r²SCAN gives SrCaSn2 (space group P4/mmm) a plasma frequency of 5.43 eV, a rms Fermi velocity of 10.0 ×10⁵ m/s, a resistivity times mean free path of 17.6 ×10⁻¹⁶ Ω m², a lowest plasma frequency of 2.72 eV, a highest plasma frequency of 6.37 eV and a resistivity times mean free path along best axis of 13.1 ×10⁻¹⁶ Ω m².

r²SCAN predicts that Pt2AgIn (space group Cmmm) has a plasma frequency of 6.20 eV, a rms Fermi velocity of 9.17 ×10⁵ m/s, a resistivity times mean free path of 12.5 ×10⁻¹⁶ Ω m², a lowest plasma frequency of 4.80 eV, a highest plasma frequency of 7.59 eV and a resistivity times mean free path along best axis of 8.75 ×10⁻¹⁶ Ω m².